Computed values

DFT-HSE06 run on AgMgAlF6 [P-31c], (10-12) surface, ending in 3 F over F, from the bulk band edges finished: electron affinity = 3.0 eV
r2SCAN+rVV10 run on CdS1−xTex (x = 0.75) [P6_3mc, No. 186], random substitutional alloy finished: formation enthalpy = -0.6 eV/atom